Calculated properties

Formula, Space group, Theory, Result
Ag3AsSe4, I-42m, GW (G₀W₀@HSE06), quasiparticle weight at the valence band maximum 0.74; quasiparticle weight at the conduction band minimum 0.76
TiScLa2S6, P2_1/c, r2SCAN, mean Ti spin moment together with the spin it induces in its surroundings 1 μB
CrInK2Br6, P2_1/c, r2SCAN+U+rVV10, E_form -1.33 eV atom⁻¹
SrCs3As2O6, P-3m1, r2SCAN, DOS(E_F) 0.40 per eV per atom
Al2K3Sb3, Cmcm, HSE06, calculated direct band gap 1.09 eV; calculated E_g (with SOC) 1.08 eV; calculated lowest direct energy gap with spin–orbit effects 1.08 eV
GaCr2W, P4/mmm, r2SCAN, magnetization M 0.72 μB per atom
Nb2V4C3S3, C2/c, r2SCAN, average partial charge on niobium by Bader partitioning 1.64 e; average partial charge on vanadium by Bader partitioning 1.42 e; average partial charge on carbon by Bader partitioning -1.82 e; average partial charge on sulfur by Bader partitioning -1.18 e
PaInGe2O8, I-4m2, HSE06, calculated VBM–CBM gap 4.71 eV